Calculated properties

Q: What does r²SCAN+rVV10 give for glassy Sb33Sn15Se52 (remark: a learned potential made the glass; this method failed its lab check; its conductivities tend to be low)?
A: The Allen-Feldman thermal conductivity at 300 K is 0.195 W/(m K) and the thermal diffusivity at 300 K is 0.145 mm²/s.

Task: estimate the r²SCAN+rVV10 result for glassy 75HfO2–8.7Sc2O3–16.3TiO2 (mol%) (remark: a learned potential made the glass; this method failed its lab check; its conductivities tend to be low).
Answer: Allen-Feldman thermal conductivity at 300 K 0.872 W/(m K) and thermal diffusivity at 300 K 0.342 mm²/s